First-principles data

Crystal & Space group & Case & Theory & V$_{cryst}$ (AIMD, 900 K) [Å^3/atom] \\
\hline
MgHgSi2P4 & I-4 & temperature: 900, phases: crystal & r2SCAN & 21.41 \\